compound  system  theory  remark  thermodynamic threshold (T = 0 K) [eV]
the gas-phase dissociative electron attachment e⁻ + CF3CH=CHCF3 → CF3CHCCF3 + H⁻  parent molecule: (E)-1,1,1,4,4,4-hexafluoro-2-butene  CCSD(T)//ωB97X-D3(BJ)  not checked against measurements  4.20
polar dissociation of an isolated SiHClBr molecule to SiHBr⁺ and Cl⁻ by electron impact  -  PBE0-D3(BJ)//ωB97X-D3(BJ)  not checked against measurements  8.85
the gas-phase dissociative electron attachment e⁻ + PCl2Br → PClBr + Cl⁻  -  PBE0-D3(BJ)//ωB97X-D3(BJ)  not checked against measurements  -0.31
the gas-phase dissociative electron attachment e⁻ + CH2NHMe → MeN=CH2 + H⁻  parent molecule: methylaminomethyl radical  PBE0-D3(BJ)//ωB97X-D3(BJ)  not checked against measurements  1.03
gas-phase ion-pair formation e⁻ + IrH(chd) → IrH⁻ + chd⁺ + e⁻  chd: 1,3-cyclohexadiene  r2SCAN-D4//ωB97X-D3(BJ)  not checked against measurements  9.67
the gas-phase dissociative ionization e⁻ + Y(vinyl)Cl2 → Y(vinyl)Cl⁺ + Cl + 2 e⁻  -  PBE0-D3(BJ)//ωB97X-D3(BJ)  not checked against measurements  11.23
gas-phase dissociative electron attachment e⁻ + AlMe2(SiMe3) → AlMe2⁻ + SiMe3  -  r2SCAN-D4//ωB97X-D3(BJ)  not checked against measurements  1.98
dissociative electron attachment to gas-phase SnCl2(AsH3) yielding Cl⁻ and SnCl(AsH3)  -  ωB97M-V//ωB97X-D3(BJ)  not checked against measurements  0.41